{"compound": "a 6-atom Rh cluster on Rh(111)", "system": "lowest form found, unreacted with the surface", "method": "r2SCAN+rVV10", "remark": "this method missed its lab check; the program warned about an electronic state; the slab's magnetism may be an artefact; its magnetic state differs between methods", "binding energy per atom against isolated adatoms (positive if bound) [eV]": 0.83, "energy to detach one atom as an isolated adatom [eV]": 1.21, "energy per atom relative to the bulk metal [eV]": 0.79, "binding energy per atom against free atoms (positive if bound) [eV]": 5.00, "energy to split into adsorbed clusters of 4 and 2 atoms [eV]": 1.69, "energy to split into adsorbed clusters of 3 and 3 atoms [eV]": 1.52}
{"compound": "clean Cu(111) surface", "system": "bis(ethylcyclopentadienyl)ruthenium adsorbed on a full inhibitor layer of butanethiol (bound by BuSH → C4H9S* + ½ H2; 6.1 per nm²), less one molecule per cell,, 1.48 nm² cell", "method": "r2SCAN+rVV10", "remark": "not checked against measurements", "molecular adsorption energy (negative if bound) [eV]": -0.77}